Calculated properties

monoclinic HfZrS₄ (P2/m), -1% equibiaxial strain in (100) / DFT-PBEsol (remark: doubtful) / electron effective mass: 0.48 electron masses
monoclinic HfTi₃O₈ (Pm), under biaxial strain of +2% in the (001) plane, other dimensions fixed / DFT-PBE / electron effective mass: 1.18 electron masses
Sr3Ti2SnO9 (P4/mmm) / TPSS / electron effective mass: 0.64 electron masses
orthorhombic Sb₂Te₃ (Pnma), [001] axis strained by +2.4%, remaining dimensions unchanged / optB88-vdW / electron effective mass: 0.22 electron masses
tetragonal SnSiO₄ (I4̄), using the GeSiO₄ cell parameters / optB88-vdW / electron effective mass: 0.49 electron masses
orthorhombic WMo₃S₈ (Pmm2) / vdW-DF-C09 (remark: doubtful) / electron effective mass: 0.70 electron masses
cubic MgSc₂O₄ (Fd3̄m) / rVV10 / electron effective mass: 0.89 electron masses
Ge3Si7 (Cm), +1% biaxial strain in the (100) plane / GFN1-xTB (tight binding) (remark: doubtful) / electron effective mass: 0.33 electron masses
rhombohedral In₂Ga₃P₅ (R3m) / DFT (LDA) / electron effective mass: 0.10 electron masses
rhombohedral LiTlF₄ (R3̄m) / DFT (r2SCAN) / electron effective mass: 0.65 electron masses
cubic CdIn₂O₄ (Fd3̄m), using the CdGa₂O₄ cell parameters / DFT-PBE / electron effective mass: 0.22 electron masses
rock-salt SrS, pressurized to 3 GPa / PBE+D3 / electron effective mass: 0.43 electron masses
orthorhombic CdHg₂ZnTe₄ (Pmm2) / DFT (r2SCAN) / electron effective mass: 0.03 electron masses
Sb₄Se₅S, 2D form / DFT-PBEsol / electron effective mass: 0.25 electron masses
Cs3TiF7 (P4/mbm), -2.4% biaxial strain in the (001) plane / DFT-PBE (remark: doubtful) / electron effective mass: 8.49 electron masses
rhombohedral MgGeSn₂O₆ (R3) / PBE+U / electron effective mass: 0.80 electron masses
MgZn6Se7 (R3m) / DFT-PBE / electron effective mass: 0.10 electron masses
trigonal Mg₃CdZn₂Se₆ (P3m1), +3.38% [11̄00]/[0001] shear strain / DFT (r2SCAN) / electron effective mass: 0.16 electron masses
monoclinic HfTiGe₂O₈ (Pm), uniaxially strained by +2.4% along [010] / GLLB-SC (remark: doubtful) / electron effective mass: 7.76 electron masses
tetragonal Pb₂ZrTiO₆ (P4mm), -1.2% equibiaxial strain in (110) / DFT-PBEsol (remark: doubtful) / electron effective mass: 0.76 electron masses
perovskite CdSnO₃, uniaxially strained by +1.5% along [010] / DFT (r2SCAN) / electron effective mass: 0.19 electron masses
monoclinic ZrPtS₄ (P2/m), +0.75% equibiaxial strain in (100) / rev-vdW-DF2 / electron effective mass: 0.43 electron masses
orthorhombic Al₃PAs₂ (Cmc2₁) / RPBE+D3(BJ) (remark: doubtful) / electron effective mass: 0.32 electron masses
cubic perovskite CsCaBr₃ / DFT (LDA) / electron effective mass: 0.32 electron masses
monoclinic MgZnO₂ (Pm) / DFT-PBE / electron effective mass: 0.26 electron masses
Na6MnCl8 (Fm-3m), +1.5% uniaxial strain along [110] / DFT-PBEsol (remark: doubtful) / electron effective mass: 6.80 electron masses
trigonal CdZnSSe (P3m1), uniaxially strained by +3.6% along [0001] / PBE+D3(BJ) / electron effective mass: 0.09 electron masses
orthorhombic Al₃GaSb₂As₂ (Fmm2) / DFT-PBE (remark: doubtful) / electron effective mass: 0.06 electron masses
orthorhombic TiGeO₄ (Pnc2), using the SnGeO₄ cell parameters / DFT-PBE / electron effective mass: 1.26 electron masses
cubic MgO (Fm3̄m), uniaxially strained by -1.5% along [111] / DFT (LDA) / electron effective mass: 0.37 electron masses
orthorhombic Zn₂CdTe₃ (Cmc2₁) / DFT (r2SCAN) / electron effective mass: 0.11 electron masses
trigonal MgCdZn₂O₄ (P3m1), P3m1 ordered phase, 30% dissimilar pairs / DFT-PBEsol / electron effective mass: 0.14 electron masses